Simulation summary

- Mg2SiGeAs4 (space group I-4, No. 82): HSE ρ 3.873 g/cm3, average distance from each atom to its closest neighbor 2.433 Å, cell parameter a 5.943 Å, length of lattice vector c 10.90 Å, average distance between Si and its 4 nearest neighbours 2.358 Å, average distance between Ge and its 4 nearest neighbours 2.438 Å
- Ni2IrNb3 (space group P4/mmm, No. 123): MS0 density of states within about 0.2 eV of the Fermi energy 0.887 states/eV per atom